DFT results

Q: What does r2SCAN + spin-orbit coupling give for LiAgGeO3 in Pnma?
A: The spin-splitting energy ΔE (VB) is 0.00 meV, the linear-in-k valence-band spin-splitting parameter is 0.00 eV Å, the magnitude of the conduction-band spin splitting is 0.00 meV and the spin-splitting strength α in the conduction band is 0.00 eV Å.

Task: estimate the r2SCAN + spin-orbit coupling result for AcGaTiO5 in C2/c.
Answer: spin-splitting energy ΔE (VB) 0.00 meV, linear-in-k valence-band spin-splitting parameter 0.00 eV Å, magnitude of the conduction-band spin splitting 0.00 meV and spin-splitting strength α in the conduction band 0.00 eV Å

Task: estimate the r2SCAN + spin-orbit coupling result for GaNbO4 in P2/c.
Answer: spin-splitting energy ΔE (VB) 0.00 meV, linear-in-k valence-band spin-splitting parameter 0.00 eV Å, magnitude of the conduction-band spin splitting 0.00 meV and spin-splitting strength α in the conduction band 0.00 eV Å

Task: estimate the r2SCAN + spin-orbit coupling result for Rb2MgH2F2 in I4/mmm.
Answer: spin-splitting energy ΔE (VB) 0.00 meV, linear-in-k valence-band spin-splitting parameter 0.00 eV Å, magnitude of the conduction-band spin splitting 0.00 meV and spin-splitting strength α in the conduction band 0.00 eV Å